Simulation summary

formula; space group; system; functional; remark; result
AsSBr; P-1; at 2 GPa; r2SCAN+D3(BJ); doubtful: it relaxed to a cell whose proportions differ from the given one's by over 8%; atomic volume 23.3 Å³ per atom
ordered CaS0.5Se0.5; R-3m; -1.5% (0001) biaxial strain; OFR2; -; theoretical E_g^dir 2.979 eV
ordered Mg0.75Cd0.25O; C2/m; constrained to the Mg3ZnO4 lattice; DD-r2SCANH; -; theoretical band-gap energy 5.98 eV
ordered Ga0.2Al0.8N; Immm; at a pressure of 9 GPa; r2SCAN; -; "min. optical phonon freq. at Γ (imag. as negative) 174.3 cm-1; direction-averaged lattice contribution to the thermal conductivity at 300 K 41.55 W/mK; average κ_L at 300 K (isotopically pure) 41.89 W/mK"
BrClF2KTi; I4/mmm; -; MS-PBEl; doubtful: it includes the strain energy of another functional's geometry; ΔH_mix relative to KTiF2Cl2 (P4/mmm) and KTiF2Br2 (P4/mmm) 3.157 meV per atom
Mg3O5Sr2; Immm; -; PBEsol; -; atomic volume 12.8 Å³ per atom
BaGa2Pt; R-3m; -; PBEsol; -; "min. optical phonon freq. at Γ (imag. as negative) 60.09 cm-1; phonon-limited in-plane resistivity ρ_ab at 300 K 44.36 μΩ cm; phonon-limited electrical resistivity ρ_c at 300 K 176.6 μΩ cm; electron-phonon coupling strength λ 1.304; conduction-electron mean free path at 300 K 2.284 nm"
C2Ru; Immm; -; PBEsol; -; "average DOS within approximately ±0.4 eV of the Fermi level 0.311 states/eV per atom; VRH shear modulus G 173.3 GPa; polycrystalline Young's modulus (Hill) 435.3 GPa; maximum phonon frequency at Γ (simulation cell) 1347 cm-1; Poisson's ratio (Voigt–Reuss–Hill average) 0.256; polycrystalline longitudinal sound velocity 8.252 km/s"